DFT results

Within HSE06 on r²SCAN geometries, an O atom (bonded to 2 In and 1 Zn; 3.66 Å from the defect) at an O vacancy holding one H (charge -1; as H on metal; the missing O was bonded to 2 In and 1 Ga; nearest metals Zn at 1.5 Å, In at 1.9 Å, Zn at 2.1 Å, Zn at 2.6 Å and Ga at 3.0 Å) in InGaZnO4 quenched into the amorphous state at 270 K ps⁻¹ (remark: such values missed their lab check; a learned potential made the glass; metals trap two of the electrons, and in HSE06 such forms are almost never as stable as charge +1; includes a lasting rearrangement of the glass) is found to have a quadrupole coupling C_Q of ¹⁷O of 5.14 MHz.